Computed values

r²SCAN+U gives tetragonal Cs₃F₆Mn (I4/mmm) (remark: the magnetic order is undecided) a maximum local moment m_max of 3.30 μB, a saturation magnetic polarisation Js of 0.22 T and an energy of the lowest non-ferromagnetic order relative to the ferromagnetic state of 0.0 meV per magnetic atom.

r2SCAN gives BaLaMnO4 (I4mm) a maximum local moment m_max of 3.06 μB, a saturation magnetic polarisation Js of 0.00 T and an energy of the lowest non-ferromagnetic order relative to the ferromagnetic state of -12 meV per magnetic atom.